Computed values

Calculations on AuSr6P2N [P21/c] with r2SCAN+rVV10 yield an average Sr Bader charge of 1.33 e, an average Au Bader charge of -1.80 e, an average P Bader charge of -2.07 e and an average N Bader charge of -2.03 e.